DFT results

| crystal | system | functional | remark | result |
|---|---|---|---|---|
| TaN(100) (cubic, clean, distorted) | surface Ta atom (bonded to H and 5 N; 0.5 Å below the adsorbate-free surface's top heavy atom) beside reacted HI (split into I (on Ta) and H (on Ta)), at a coverage of 0.65/nm² | PBEsol ΔSCF on r²SCAN+rVV10 geometries | its lab check passed, but had no case like this; the thin slab distorts; the surface is metastable, as it has a lower form; the slab is probably too thin, so it may be 0.4 eV off; its calibration, in a metal, may not carry over; other products may be lower | core-level Ta 4f7/2 binding energy (from the Fermi level, calibrated to one measured line) 23.59 eV |
| H/Ru(0001) (1 ML, fcc hollow) | Ta atom (in C16H40N4Ta, which has no bond to the surface; bonded to 4 N) of reacted Ta(NtBu)(NEt2)3 (turned into C16H40N4Ta (with H from the slab, with no bond to the surface)), at a coverage of 0.63/nm² | PBEsol ΔSCF on r²SCAN+rVV10 geometries | its lab check passed, but had no case like this; its calibration, in a metal, may not carry over; other products may be lower; a charge-transfer final state, so the main line may lie higher; less sure for a transition metal in a compound | core-level Ta 4f7/2 binding energy (from the Fermi level, calibrated to one measured line) 24.48 eV |
| ZnO(10-10) (wurtzite), hydroxylated, with 3.0 terminal OH/nm², 3.0 bridging OH/nm² and 3.0 H2O/nm² | Ta atom (in C8H24N4Ta; bonded to 4 N, and to O of the surface) of the adsorbed product of the step O-H* + Ta(NMe2)5 → O-Ta(NMe2)4* + HNMe2, at a coverage of 0.75/nm² | PBEsol ΔSCF on r²SCAN+rVV10 geometries | its lab check passed, but had no case like this; its calibration, in a metal, may not carry over; the product may have lower forms; less sure for a transition metal in a compound | core-level Ta 4f7/2 binding energy (from the vacuum level of the adsorbate-free surface, calibrated to one measured line) 28.48 eV |
| hydroxylated hexagonal La2O3(0001), with 10.0 OH per nm² | Ta atom (in C12H29N3Ta; bonded to 3 N, and to 2 O of the surface) of the adsorbed product of the step O-H* + Ta(NtBu)(NEt2)3 → O-Ta(NtBu)(NEt2)2* + HNEt2, coverage 0.83 per nm² | HSE06 ΔSCF on r²SCAN+rVV10 geometries | its lab check passed, but had no case like this; one of several forms of this termination; the surface is metastable, as it has a lower form; its calibration, in a metal, may not carry over; the product may have lower forms; a little less sure, as it converged slowly; less sure for a transition metal in a compound | core-level Ta 4f7/2 binding energy (from the vacuum level of the adsorbate-free surface, calibrated to one measured line) 27.66 eV |
| adsorbate-free Ta(110) | surface Ta atom (bonded to 10 Ta, and to W and 2 Cl of the adsorbate; level with the adsorbate-free surface's top heavy atom) beside the adsorbed product of the step WCl4* → WCl3* + Cl* (earlier: WCl5 dissociates at its bond to Cl), at a coverage of 0.81/nm² | RPBE ΔSCF on r²SCAN+rVV10 geometries | its lab check passed, but had no case like this; the product may have lower forms | core-level Ta 4f7/2 binding energy (from the Fermi level, calibrated to one measured line) 22.08 eV; core-level Ta 4f7/2 binding-energy shift (relative to the substrate's own line) 0.52 eV |
| hydroxylated (001) surface of anatase TiO2 with 4.7 terminal OH groups per nm² | Ta atom (in C8H24N4Ta; bonded to 4 N, and to O of the surface) of the adsorbed product of the step O-H* + Ta(NMe2)5 → O-Ta(NMe2)4* + HNMe2, at a coverage of 0.78/nm² | r²SCAN ΔSCF on r²SCAN+rVV10 geometries | its lab check passed, but had no case like this; the real surface's full reconstruction is left out; its calibration, in a metal, may not carry over; the product may have lower forms; less sure for a transition metal in a compound | core-level Ta 4f7/2 binding energy (from the vacuum level of the adsorbate-free surface, calibrated to one measured line) 30.45 eV |
| Si(100)-(2×1) with every dimer capped by one OH and one H, the OH groups aligned on one side of the row | Ta atom (bonded to 5 F, and to O of the surface) of intact adsorbed TaF5, at a coverage of 0.85/nm² | HSE06 ΔSCF on r²SCAN+rVV10 geometries | its lab check passed, but had no case like this; the surface is metastable, as it has a lower form; its calibration, in a metal, may not carry over; less sure, as electrons probably drifted into a level that the hole pulls down; less sure for a transition metal in a compound | core-level Ta 4f7/2 binding energy (from the vacuum level of the adsorbate-free surface, calibrated to one measured line) 32.52 eV |
| α-cristobalite SiO2(101) with 4.9 Q³ silanols/nm² | Ta atom (in Cl3H2NTa; bonded to N and 3 Cl, and to 2 O of the surface) of the adsorbed product of the step O-TaCl4* + NH3 → O-TaCl3(NH2)* + HCl (earlier: TaCl5 binds at O-H and loses Cl as HCl), at a coverage of 0.61/nm² | r²SCAN ΔSCF on r²SCAN+rVV10 geometries | its lab check passed, but had no case like this; its calibration, in a metal, may not carry over; the product may have lower forms; less sure for a transition metal in a compound | core-level Ta 4f7/2 binding energy (from the vacuum level of the adsorbate-free surface, calibrated to one measured line) 32.72 eV |
| hydroxylated α-Al2O3(0001), with 15.3 bridging OH per nm² | Ta atom (in Br5Ta; bonded to 5 Br, and to O of the surface) of reacted TaBr5 (turned into Br5HOTa (with OH from the slab, with no bond to the surface)), coverage 0.73 per nm² | HSE06 ΔSCF on r²SCAN+rVV10 geometries | its lab check passed, but had no case like this; its calibration, in a metal, may not carry over; other products may be lower; less sure, as electrons probably drifted into a level that the hole pulls down; less sure for a transition metal in a compound | core-level Ta 4f7/2 binding energy (from the vacuum level of the adsorbate-free surface, calibrated to one measured line) 30.67 eV |
| β-Si3N4(0001) surface with 6.0 NH2 and 6.0 NH groups per nm² | Ta atom (in C12H29N3Ta; bonded to 3 N, and to N of the surface) of the adsorbed product of the step N-H* + Ta(NtBu)(NEt2)3 → N-Ta(NtBu)(NEt2)2* + HNEt2, at a coverage of 0.67/nm² | PBEsol ΔSCF on r²SCAN+rVV10 geometries | its lab check passed, but had no case like this; its calibration, in a metal, may not carry over; the product may have lower forms; less sure for a transition metal in a compound | core-level Ta 4f7/2 binding energy (from the vacuum level of the adsorbate-free surface, calibrated to one measured line) 27.85 eV |